According to transition-state theory on RPBE with r2SCAN+rVV10's prefactor, a single Ir adatom on Cu(110) under 3% of biaxial tension (remark: not checked against measurements; the adatom is metastable, as it's lower once it enters or rearranges the surface; the prefactor is assumed, and may be tenfold off) has a site-exchange rate per path with a top-layer atom, 25 °C of 2.3e+07 s⁻¹, a site-exchange rate per path with a top-layer atom, 100 °C of 2.2e+08 s⁻¹, a site-exchange rate per path with a top-layer atom, 250 °C of 3e+09 s⁻¹ and a site-exchange rate per path with a top-layer atom, 400 °C of 1.3e+10 s⁻¹.